Computed values

| formula | symmetry | case | theory | remark | result |
|---|---|---|---|---|---|
| quartz (SiO2) | P3221 | Zr–vacancy defect pair (Zr_Si–V_Si), net magnetization 0 μB (q = 0), 1 μB (q = -1) | DD-r2SCAN | a lower electronic state was found; the carrier changes its orbital on the way; one vibration describes it poorly; other motions may carry the capture; such barriers missed their lab check, and real ones can be far lower | Marcus capture barrier (electron capture at charge 0) 0.24 eV |
| beta-Si3N4 | P63/m | P–vacancy defect pair (P_Si–V_N), 3-fold Si-coordinated N site, mean distance 1.74 Å, total magnetic moment 0 μB for q = +2 and 1 μB for q = +1 | hybrid DFT (HSE06) | one charge is never the lowest (negative U); one vibration describes it poorly; such barriers missed their lab check, and real ones can be far lower | Marcus capture barrier (electron capture at charge +2) 0.90 eV; classical capture barrier from the configuration-coordinate curves (hole capture at charge +1) 0.00 eV; Marcus capture barrier (hole capture at charge +1) 0.05 eV |
| cubic Sc2O3 | - | N-for-O substitution (N_O), net magnetization 0 μB (q = +1), 1 μB (q = 0) | hybrid DFT (HSE06) | a lower electronic state was found; the carrier changes its orbital on the way; one vibration describes it poorly; such barriers missed their lab check, and real ones can be far lower | Marcus capture barrier (electron capture at charge +1) 0.05 eV; classical capture barrier from the configuration-coordinate curves (hole capture at charge 0) 0.08 eV; Marcus capture barrier (hole capture at charge 0) 0.11 eV |
| zinc-blende AlAs | F-43m | Cr on Al's site, net spin 2 μB at charge +1 and 3 μB at charge 0 | DFT (r2SCAN) | may be a broken-symmetry spin state; such barriers missed their lab check, and real ones can be far lower | Marcus capture barrier (electron capture at charge +1) 1.94 eV; Marcus capture barrier (hole capture at charge 0) 0.07 eV |